{"compound": "monoclinic MoSn₃S₆Se₂", "space_group": "No. 12", "method": "r2SCAN", "formation energy [eV atom⁻¹]": -0.43}
{"compound": "rhombohedral barium thallium vanadium oxide (Ba₂TlVO₆)", "space_group": "No. 148", "method": "DD-r2SCANH", "calculated band-gap energy [eV]": 2.98}
{"compound": "rhombohedral BiZnPTe", "space_group": "No. 166", "system": "(0001) biaxial strain, ε = +1%", "method": "HSE06+D3", "lattice parameter a [Å]": 4.172, "unit-cell parameter c [Å]": 41.56, "calculated density [g/cc]": 6.887, "mean distance to the closest neighbouring atom [Å]": 2.745, "shortest bond length from Bi to its first coordination sphere [Å]": 2.993, "longest Bi bond length in the first coordination shell [Å]": 3.078}
{"compound": "LuMn2Sn2", "space_group": "I4/mmm", "method": "PBEsol", "remark": "not the ground state", "net spin moment [μB per atom]": 0.00}
{"compound": "Mn4ZrFe5", "space_group": "P4/mmm", "system": "at 6 GPa", "method": "r2SCAN+rVV10", "average volume per atom [Å³/atom]": 12.1}
{"compound": "tetragonal RaAgSF", "space_group": "No. 129", "system": "+3% [001] uniaxial strain, lateral dimensions fixed", "method": "mBJ", "conduction-band effective mass [m_e]": 0.43}
{"compound": "trigonal tantalum tungsten titanium carbide (Ta₃WTi₂C₆)", "space_group": "No. 164", "system": "uniaxially strained by -0.5% along [112̄0]", "method": "r2SCAN", "average volume per atom [Å³/atom]": 10.6}
{"compound": "AgSbF4", "space_group": "Pmn21", "method": "PET-MAD-S 1.6 (machine-learned potential)", "remark": "doubtful: it relaxed to a cell whose proportions differ from the given one's by over 8%", "average volume per atom [Å³/atom]": 13.9}
{"compound": "tetragonal intermetallic FeIr₂Ga₃", "space_group": "No. 123", "method": "r2SCAN", "formation energy [eV atom⁻¹]": -0.26}
{"compound": "Sn2GeSe6", "space_group": "R-3", "method": "r2SCAN+rVV10", "conduction-band effective mass [m_e]": 0.32}
{"compound": "orthorhombic cadmium lead selenide (Cd₃Pb₂Se₅)", "space_group": "No. 44", "method": "vdW-DF-cx", "remark": "doubtful: it relaxed to a cell whose proportions differ from the given one's by over 8%", "directional harmonic mean hole mass ⟨1/mh*⟩⁻¹ [m_e]": 0.982}
{"compound": "TaSn2", "space_group": "P6422", "method": "HSE06", "formation energy [eV atom⁻¹]": 0.06}
{"compound": "Cu7Si2", "space_group": "P-3m1", "method": "WC", "calculated band-gap energy [eV]": 0.00}
{"compound": "ScNbCoZn", "space_group": "P4mm", "method": "PBEsol", "formation energy [eV atom⁻¹]": -0.19}
{"compound": "Rh6PdCu", "space_group": "C2/m", "method": "MACE-MPA-0 (machine-learned potential)", "formation energy [eV atom⁻¹]": 0.06}
{"compound": "triclinic manganese lead fluoride (MnPbF₆)", "space_group": "No. 2", "system": "constrained to the MnSnF₆ lattice", "method": "PBEsol", "remark": "doubtful", "directional harmonic mean hole mass ⟨1/mh*⟩⁻¹ [m_e]": 3.026}